Simulation summary

Crystal & Space group & System & Theory & Remark & Result \\
\hline
PtAl2 & Fm-3m, cubic & substitutional vanadium impurity at the aluminum site & RPBE on r2SCAN geometries & not checked against measurements & solution energy (against bulk V and bulk Al) 1.44 eV \\
V2N & P-31m, trigonal & substitutional gallium impurity at the nitrogen site, energetically preferred site among the inequivalent ones & optB86b-vdW on r2SCAN geometries & not checked against measurements & solution energy (against bulk Ga and N2) 6.84 eV \\
Ta4N5 & I4/m, tetragonal & gold interstitial & PBEsol on r2SCAN geometries & not checked against measurements; a lower, disordered structure isn't counted & solution energy (against bulk Au) 5.88 eV \\
amorphous-phase Y2Si2O7 & - & one H2O molecule, lowest-energy solute site in one amorphous cell, centred 2.35 Å from the nearest atom of the solute-free host, minimum solute–host separation r(H–O) = 1.63 Å & r2SCAN+rVV10 & not checked against measurements; a learned potential made the glass; for the intact gas, which may also react with the glass & solution energy (from the free gas, negative if bound) -0.94 eV; zero-point correction to the solution energy 0.13 eV \\
interstitial Ni solute atom in hydrogenated amorphous silicon carbonitride SiCN:H (21% H) & - & charge state q = +3, electron chemical potential at midgap, average over the cells' most stable sites & r2SCAN+rVV10 on r2SCAN geometries & not checked against measurements; the glass is a bond-switching model; the guest binds to a flaw of the glass in some cells; the glass settled further in some cells; charge or spin leaves the guest in some cells & solution energy (against bulk Ni) 3.87 eV; solution energy (against a free Ni atom) -0.98 eV \\
NbC & Fm-3m, cubic & substitutional osmium impurity at the carbon site & PBEsol on r2SCAN geometries & not checked against measurements; the ideal crystal is unstable in this method & solution energy (against bulk Os and diamond) 6.23 eV \\
TiTaN2 & I4_1/amd, tetragonal & chromium interstitial, ordered alloy & RPBE on r2SCAN geometries & not checked against measurements & solution energy (against bulk Cr) 5.99 eV \\
RhAl & Pm-3m & Bi on Rh's site & r2SCAN & not checked against measurements; may not be converged with the cell's size & solution energy (against bulk Bi and bulk Rh) 6.86 eV \\